Simulation summary

| Crystal | Case | Functional | Remark | Energy of the equally strained crystal that it was cut from relative to the bulk monoclinic (P21/c) phase without strain [meV per cation] |
|---|---|---|---|---|
| vacuum-separated HfO₂ (100) slab containing 6 cation planes and constructed from the antipolar orthorhombic structure (space group Pbca) | indexed on a 10.0 × 5.2 × 5.0 Å cell, at +1.5% biaxial strain, bare | PBEsol on r²SCAN+rVV10 geometries | not checked against measurements | 61.5 |
| a free-standing (111) film of 5 cation layers cut from non-polar orthorhombic (Pbcn) Hf0.5Zr0.5O2 | indexed on a 4.9 × 5.7 × 5.2 Å cell, Hf and Zr in alternate planes, at +3% biaxial strain, bare | r²SCAN on r²SCAN+rVV10 geometries | not checked against measurements | 160.0 |